Calculated properties

RhCaRbF6 (#216) | HSE | mean atomic volume: 14.5 A^3/atom
Cu2SnSeS2 (#12) | PET-OMat-S (machine-learned potential) (remark: doubtful: it relaxed to a cell whose proportions differ from the given one's by over 8%) | mean atomic volume: 21.7 A^3/atom